r2SCAN predicts that GeSnSe2 in #12 has a lattice constant a of 5.835 Å, a lattice constant b of 5.836 Å, a lattice constant c of 5.833 Å, a density of 5.840 g/cm³, a mean distance to the nearest neighbour of 2.916 Å and a mean distance from Ge to its 6 nearest neighbours of 2.917 Å.
As measured, MoTe2 (P63/mmc) has a density of 7.7 g/cm³. r²SCAN+rVV10 predicts that molybdenum ditelluride in #187 has a density of 7.319 g/cm³, a mean distance to the nearest neighbour of 2.720 Å, a lattice constant a of 3.540 Å, a lattice constant c of 22.02 Å and a shortest distance from Mo to another atom of 2.720 Å.
HSE06+BSE gives BeZn3S4 in #215 a refractive index at 589 nm with excitons of 2.588.
GLLB-SC gives MgGeSnS3 in #156 a mean electron effective mass of 0.34 m_e.